Calculated properties

Zr₃AlC (#63), isolated Fe solute atom
functional: r2SCAN
Fe solution energy E_sol: 0.46 eV
solution energy of Fe at the solubility limit: 0.75 eV
change in supercell volume due to one Fe atom: -4.4 Å³

A15 Nb₃Ge (#223), isolated Fe solute atom
functional: r2SCAN
Fe solution energy E_sol: -0.18 eV
solution energy of Fe at the solubility limit: -0.12 eV
change in supercell volume due to one Fe atom: -1.9 Å³

Hf₆N (#162), isolated Fe solute atom
functional: r2SCAN
Fe solution energy E_sol: 1.56 eV
solution energy of Fe at the solubility limit: 1.95 eV
change in supercell volume due to one Fe atom: -8.0 Å³

Ti₈CN₂ (#12), isolated Fe solute atom
functional: r2SCAN
Fe solution energy E_sol: 0.98 eV
solution energy of Fe at the solubility limit: 1.44 eV
change in supercell volume due to one Fe atom: -6.2 Å³

Ti₂GeSi₃ (#20), isolated Fe solute atom
functional: r2SCAN
Fe solution energy E_sol: 0.57 eV
solution energy of Fe at the solubility limit: 1.32 eV
change in supercell volume due to one Fe atom: -5.4 Å³

beta-ZrSi (#63), isolated Fe solute atom
functional: r2SCAN
Fe solution energy E_sol: 0.45 eV
solution energy of Fe at the solubility limit: 0.61 eV
change in supercell volume due to one Fe atom: 2.3 Å³
binding energy E_b of the Fe–vacancy pair: -0.76 eV